NbCu (P4/mmm), on the lattice of NbPt by DFT (PBEsol) → electronic density of states near the Fermi level (within about 0.2 eV) 0.953 states/eV per atom, ⟨vF⟩ 4.868 10⁵ m/s, ħω_p (directional average) 7.132 eV, in-plane Drude plasma frequency 7.891 eV, Drude plasma frequency for light polarized along c 5.296 eV, ⟨ρλ⟩ (orientational average) 5.932 10⁻¹⁶ Ω m²
BaCd₂LaSn₂ (P3̄m1) by DFT (PBEsol) → incompressibility 41 GPa
CSiSn₆ (P3m1), +1.5% biaxial strain parallel to (0001) by PET-OMat-S (machine-learned potential) → wavenumber of the lowest-lying optical phonon at the Brillouin zone centre (negative if imaginary) 16.23 cm-1
O (Cmcm), at 6 gigapascals by rVV10 → calculated electronic band gap 0.71 eV
bromellite (BeO) by DFT (PBEsol) → static k value 7.1 [experimental value: static permittivity = 6.8 (99.5% BeO ceramic)]
CaGeS₄Tl₂ (I4̄2m) by PET-MAD-S 1.6 (machine-learned potential) (remark: doubtful: the cell is unstable against strain in DFT) → c11 47.34 GPa, c12 11.37 GPa, c13 18.55 GPa, c33 73.72 GPa, c44 -2.30 GPa
BaCdCl₂H₂O₂ (P3m1) by MACE-MPA-0 (machine-learned potential) → average volume per atom 19.1 Å^3/atom
Ag₃CrSe₄ (P4̄3m) by TASK → electronic density of states near the Fermi level (within about 0.2 eV) 0.497 states/eV per atom, spin polarization near the Fermi level 58.74 %, largest on-site spin moment 2.752 μ_B
NiCu2Si (I4/mmm) by hybrid DFT (HSE06) → wavenumber of the lowest-lying optical phonon at the Brillouin zone centre (negative if imaginary) 130.9 cm-1
HfZrAg (I4mm) by PET-OMat-S (machine-learned potential) → average volume per atom 21.1 Å^3/atom
Cl₆MoNa (R3̄), [0001] axis strained uniaxially by +3% by OFR2 → net spin moment 0.12 μ_B/atom
Ag2HgGeSe2Te2 (Fmm2), +1.5% uniaxial strain along [100] by DFT (PBEsol) → E_strain 0.636 meV/atom, axial stress under uniaxial loading (tensile positive) 0.474 GPa
Al₂BaBi₂O₇ (R32) by DFT (PBEsol) (remark: without LO-TO splitting) → highest-frequency Γ mode without LO–TO splitting 920 cm-1
NSnTi₂ (R3m) by DFT (PBEsol) → wavenumber of the lowest-lying optical phonon at the Brillouin zone centre (negative if imaginary) 102.6 cm-1, ab-plane electron-phonon resistivity at 300 K 15.95 micro-ohm cm, 300 K lattice-scattering resistivity along c 62.45 micro-ohm cm, electron-phonon coupling strength λ 0.396, electronic mean free path at T = 300 K 6.285 nm
Ag₂Se₂Sr (I4/mmm) by DFT (r2SCAN) → harmonic average of the effective mass of holes over crystal directions 0.818 m₀, structural energy difference relative to the P3̄m1 form 73.50 meV/atom
Ge₂La₂Se (R3̄m) by GAM → average volume per atom 27.1 Å^3/atom
CGaMo₂ (P6₃/mmc), in the Hf₂GaC lattice by hybrid DFT (HSE06) → calculated electronic band gap 0.00 eV [experimental value: unstrained CGaMo2 (MAX phase, P63/mmc): band gap = 0 eV (a metal, no gap)]
Cs5AgBr4 (I4/mmm) by PET-MAD-S 1.6 (machine-learned potential) → c44 2.89 GPa, Voigt-Reuss-Hill Poisson ratio ν_VRH 0.280, longitudinal acoustic velocity (polycrystalline average) 2.154 km/s, transverse sound velocity vt of the polycrystalline aggregate 1.191 km/s, θD from the mean sound velocity 107.5 K
In2SnS (I-42d), +1.5% biaxial strain in the (001) plane by DFT (r2SCAN) → unit-cell edge length a 6.328 angstrom, lattice parameter c 12.57 angstrom, calculated density 5.021 g/cc, average distance from each atom to its closest neighbor 2.705 angstrom, minimum first-shell distance around S 2.676 angstrom, largest S–ligand distance in the first coordination shell 2.676 angstrom
MnNi₄Pd (F4̄3m) by DFT (r2SCAN) → electronic density of states near the Fermi level (within about 0.2 eV) 1.012 states/eV per atom, largest on-site spin moment 4.067 μ_B
Ag₂Br₃IK₆ (C2) by DFT (r2SCAN) → formation energy -1.25 eV per atom
AgC₂Pd (R3̄m) by DFT (LDA) (remark: doubtful: it includes the strain energy of another functional's geometry) → formation energy 1.70 eV per atom
CuGaW₂ (Pmmm) by DFT (r2SCAN) → formation energy 0.30 eV per atom
AuCsHgTe₂ (Cmme) by DFT (PBEsol) (remark: without LO-TO splitting) → highest-frequency Γ mode without LO–TO splitting 197 cm-1
Br₆KNaTe (P312), under uniaxial strain of +1% in the [112̄0] direction, other dimensions fixed by DFT (PBEsol) → E_strain 0.188 meV/atom, axial stress under uniaxial loading (tensile positive) 0.167 GPa
L1₁-ordered CuPt, +4.5% biaxial strain parallel to (112̄0), zero out-of-plane strain by MEAM (force field) → wavenumber of the lowest-lying optical phonon at the Brillouin zone centre (negative if imaginary) 76.35 cm-1
MoNi₃ (Pmmm) by r²SCAN+rVV10 → electronic density of states near the Fermi level (within about 0.2 eV) 0.972 states/eV per atom, ⟨vF⟩ 3.055 10⁵ m/s
CuS₃Y₂ (P3̄m1) by DFT (PBEsol) → electronic density of states near the Fermi level (within about 0.2 eV) 0.245 states/eV per atom, ħω_p (directional average) 3.389 eV, in-plane Drude plasma frequency 4.066 eV, Drude plasma frequency for light polarized along c 1.183 eV, ⟨ρλ⟩ (orientational average) 25.38 10⁻¹⁶ Ω m², in-plane ρ0 × λ (⊥ c) 17.60 10⁻¹⁶ Ω m²
Br₂I₂LaO₄Y₃ (I4mm) by DFT (LDA) → harmonic average of the effective mass of holes over crystal directions 0.810 m₀, formation energy referenced to the P4mm phases of Y₂O₂BrI and La₂O₂BrI 5.557 meV/atom
I₅In₄Rb (I4/m), +1.5% biaxial strain parallel to (001) by DFT (r2SCAN) → wavenumber of the lowest-lying optical phonon at the Brillouin zone centre (negative if imaginary) 13.64 cm-1
Zr3Au2Cd (P4/mmm), on the lattice of Zr3Au2In by r²SCAN+rVV10+SOC → electronic density of states near the Fermi level (within about 0.2 eV) 1.064 states/eV per atom
Zn2SeCl2 (P-3m1) by DFT (LDA) → incompressibility 39 GPa